Simulation summary

ZrO6S (Pnma, No. 62) was studied in r2SCAN, where its average Bader volume per Zr atom equals 9.7 Å3, its average Bader volume per S atom equals 3.4 Å3 and its average Bader volume per O atom equals 15.1 Å3.
PaGa2Cl8 (C2/m, No. 12) was studied in r2SCAN+rVV10, where its energy above the convex hull equals 46 meV/atom, its cohesive energy E_c equals 3.81 eV atom⁻¹, its density equals 3.57 g/cc and its formation energy with SOC equals -1.681 eV atom⁻¹.
Within r2SCAN, Ga5PtBa2 (Cmcm, No. 63) is found to have a width of the photon-energy range with hyperbolic dispersion of 0.00 eV and an interband ε_2 averaged over 800–2500 nm of 44.
Within r2SCAN, Al3CrCa2 (P6_3/mmc, No. 194) is found to have a number of 3d electrons per chromium atom in filled states of 5.0, a chromium 3d band centre (filled states only, Fermi level at zero) of -1.97 eV, a number of 3p electrons per aluminum atom in filled states of 2.7 and an aluminum 3p band centre (filled states only, Fermi level at zero) of -2.36 eV.
Pt3PdMg2Si4 (P-4m2, No. 115) was studied in r2SCAN, where its size of the Pd NMR quadrupolar coupling C_Q equals 39.9 MHz and its frequency of the uppermost Pd NQR line equals 12.0 MHz.
Nb5Ti5Ge6 (Amm2, No. 38) was studied in r2SCAN, where its unscreened free-electron (Drude) plasma energy equals 2.39 eV, its lowest bare plasma energy over all polarisations equals 1.69 eV, its lowest bulk plasmon energy equals 19.52 eV, its opaque-surface solar absorptance α_sol equals 45 %, its luminous transmittance of a 10 nm thick film equals 21 % and its width of the photon-energy range with hyperbolic dispersion equals 0.00 eV.
Nb4GeC2P (P-6m2, No. 187) was studied in r2SCAN, where its mean atomic volume equals 14.0 Å³ per atom.
Y2CaF8 (P4/mmm, No. 123) was studied in r2SCAN, where its energy offset between the first and second valence bands equals 0.17 eV.
Within r2SCAN+rVV10, C9H16B9NO (P-1, No. 2) is found to have a stiffness matrix element C45 of -1.1 GPa, a stiffness matrix element C46 of -1.5 GPa and a stiffness matrix element C56 of -0.4 GPa.
Within r2SCAN, InPd3Nb12 (Pmmm, No. 47) is found to have a width of the photon-energy range with hyperbolic dispersion of 0.00 eV and an interband ε_2 averaged over 800–2500 nm of 74.
Within r2SCAN shifted to the HSE06 gap, Pt3CdO6 (Cmmm, No. 65) is found to have a refractive index n along [100] at λ = 589 nm of 3.22, a refractive index at 589 nm for light polarized along b of 3.27 and an index of refraction for c-polarized light (589 nm) of 2.57.
Na3TcBr8 (C222) was studied in HSE06, where its calculated E_gap equals 0.00 eV.